Task: estimate the r2SCAN with spin–orbit coupling result for Zr2MnB2 (zirconium manganese boride) (P4/mbm).
Answer: zirconium orbital moment m_orb for S ∥ c -0.011 μB, manganese orbital moment m_orb for S ∥ c -0.008 μB, m_orb(Zr) for M ∥ [1 −1 0] -0.011 μB and m_orb(Mn) for M ∥ [1 −1 0] 0.002 μB